Computed values

According to r2SCANh, Sn15Ti8CdO32 (Cm) has a theoretical energy gap including spin-orbit interaction of 1.85 eV, a crystal density of 5.49 g/cc and an energy above the convex hull of competing phases of 47 meV atom⁻¹.